DFT results

| Formula | System | Functional | Remark | Result |
|---|---|---|---|---|
| neutral P atom interacting with a neutral Sc atom in vacuum | for the lowest-energy unrestricted determinant found | scalar-relativistic r2SCAN | - | spin-squared expectation value ⟨S²⟩ at 0.45 Å 2.01; spin-squared expectation value ⟨S²⟩ at 0.5 Å 2.01; spin-squared expectation value ⟨S²⟩ at 0.6 Å 2.01; spin-squared expectation value ⟨S²⟩ at 0.7 Å 2.01; spin-squared expectation value ⟨S²⟩ at 0.8 Å 12.04; spin-squared expectation value ⟨S²⟩ at 0.9 Å 2.03 |
| RuAl(110) (clean surface) | surface Al atom (bonded to 6 Ru and 2 Al, and to O of the adsorbate; 0.1 Å above the adsorbate-free surface's top heavy atom) beside intact adsorbed AlMe2(OiPr), adsorbed at a surface density of 1.00 × 10¹⁴ per cm² | r2SCAN ΔSCF on r2SCAN+rVV10 geometries | its lab check passed, but had no case like this; its calibration, in a metal, may not carry over; at best metastable, as a reacted form is lower | binding energy of the Al 2p3/2 photoemission line (zero at the Fermi level, calibrated using one measured line) 72.31 eV |